Calculations on LaCuSn (F-43m) with PBEsol yield an energy of formation of -0.61 eV per atom.

With LDA (VWN), we obtain for BeSe (P4/nmm) a calculated smallest direct gap of 2.507 eV. When BeSe (zincblende, F-43m) is measured, the smallest direct gap is 5.5 eV (direct gap at zone centre).

Calculations on Hg$_3$ZnS$_2$Te$_2$ (Amm2) with LDA yield an energy of formation of -0.27 eV per atom.

With vdW-DF-cx, we obtain for Au$_6$CdAg (Cmmm) a volume of 17.7 Å³ per atom.

Calculations on YIn$_3$O$_6$ (R3) with SevenNet-0 (machine-learned potential) yield an energy of formation of -2.08 eV per atom.

Calculations on AgInGeTe$_4$ (I-4) with r2SCAN yield a bulk modulus of 25 GPa.

Calculations on In$_5$N$_4$P (R3m) (at 20 GPa) with r2SCAN yield a lattice constant a of 3.474 Å, a lattice constant c of 43.74 Å, a density of 7.202 g/cm³, a mean distance to the nearest neighbour of 2.116 Å, a shortest distance from P to its first shell of neighbours of 2.370 Å and a longest distance from P to its first shell of neighbours of 2.420 Å.

With HSE06, we obtain for Rb$_2$BaCd$_2$O$_4$ (C2/m) a lowest optical phonon at the zone centre (negative if imaginary) of 54.77 cm⁻¹.

Calculations on InScCu2O2Te2 (P4mm) with PBEsol yield a calculated band gap of 0.00 eV.

With r2SCAN, we obtain for LiCaBN$_2$ (I-4m2) a calculated band gap of 2.66 eV.

With r2SCAN, we obtain for Sn3Ge8Pb (P3m1) (-1.5% biaxial strain in the (11-20) plane) a lattice constant a of 4.198 Å, a lattice constant c of 20.72 Å, a density of 5.942 g/cm³, a mean distance to the nearest neighbour of 2.543 Å, a shortest distance from Sn to its first shell of neighbours of 2.594 Å and a longest distance from Sn to its first shell of neighbours of 2.644 Å.

Calculations on RbAuClF$_2$ (C2/m) with MGGAC (remark: doubtful) yield a hole mass (harmonic mean over directions) of 2.724 m_e.